1. pristine copper (100) substrate, Si atom (in ClH2Si; bonded to 2 H and Cl, and to 4 Cu of the surface) of the adsorbed product of the step SiH2Cl2 → SiH2Cl* + Cl*, adsorbed at an areal density of 0.99/nm²: RPBE ΔSCF on r2SCAN+rVV10 geometries (remark: not checked against measurements; the product may have lower forms) Si 2p3/2 CLS (reference: Si bonded to 2 H and 2 Cl in SiH2Cl2 gas, adsorbate-free surface WF added) -3.80 eV
2. CaTiO3 (perovskite, 8 f.u. cell, 1 Cd in place of Ca), stress-relaxed, Pm phase: r2SCAN+rVV10 (remark: not checked against measurements) Cd effective coordination number 6, maximum displacement of cadmium atoms from their ideal sites 0.13 Å, average Ti–ligand bond length 1.952 Å, shortest bond distance involving titanium 1.886 Å, Ti effective coordination number 5.9, maximum displacement of titanium atoms from their ideal sites 0.09 Å
3. one Ca atom on free-standing monolayer 1T-TiS2 with two S vacancies, one in each face and as close as they can be: RPBE on r2SCAN+rVV10 geometries (remark: the same calculation in r2SCAN+rVV10 missed its lab check; includes a lasting relaxation of the sheet; the empty opening is metastable; the highest hop lies on one face, not in the crossing) energy at the top of the pass-through barrier, relative to the atom far from the sheet -2.40 eV, relative energy of the pass-through transition state (zero: adatom on pristine sheet) 1.73 eV
4. Al2MgO4 spinel in Fd-3m, #227, S_O: r2SCAN with HSE06 band edges (remark: a further charge may be stable) most positive thermodynamically stable charge state 4 e, lowest stable charge state 0.00 e
5. a-Ga-Zn-O (cation ratio Ga:Zn = 1:1), O atom (bonded to 2 Ga and 1 Zn; 1.47 Å from the defect) at an O vacancy (charge +2; the missing O was bonded to 3 Ga; nearest metals Ga at 1.8 Å, Ga at 2.2 Å, Ga at 2.5 Å, Zn at 2.9 Å and Zn at 3.8 Å): LAK on r2SCAN geometries (remark: such values missed their lab check; a learned potential made the glass; includes a lasting rearrangement of the glass) ¹⁷O quadrupole coupling C_Q (eQV_zz/h) -5.20 MHz
6. N dangling bond plus added H (two Si back-bonds) near the Si3N4/GaN polar-face interfaces, depth 2.5 Å in a-Si3N4 from interface 2 with the N face (000-1) of GaN: r2SCAN (remark: one site in one model; shallow levels aren't counted; a lower structure may be missing; a form with H as a separate proton is probably lower) stable charge state q for E_F anywhere in the GaN band gap 0.00 e
7. beta-Ga2O3, Li_Ga–Al_Ga complex, charge +1, spin 3/2, on the Ga site with 4 O at a mean 1.84 Å and the Ga site with 6 O at a mean 2.00 Å, about C1 symmetry, nucleus: O with 3 Ga at 1.85 to 2.00 Å, 4.98 Å from the atom with the most spin: DD-PBE0 on HSE06 geometries (remark: the ground state is unsure) ¹⁷O hyperfine coupling (A_xx + A_yy + A_zz)/3 -12.2 MHz, A_dip(¹⁷O) (A∥ = A_iso + 2A_dip) -7.95 MHz, oxygen-17 quadrupole coupling constant (QCC) 3.29 MHz, Voronoi spin population of the atom 0.134 electrons
8. first transition state in the aqueous cleavage of the Sn-O bond of Sn(OH)3-OSn(OH)2CH3 (a cluster model of a tin-oxo resist) by HF, 3 further explicit waters, etchant at 1 mol/L, a path on which the metal first binds the new group; at this point: Sn-F forms and H transfer: B3LYP-D4/C-PCM internuclear distance of the scissile Sn–O bond to the leaving group 2.158 Å, unsigned wavenumber of the imaginary mode 68 1/cm, internuclear distance of the nascent Sn–F bond 3.096 Å, angle between the incoming and leaving groups at the reaction center 74 deg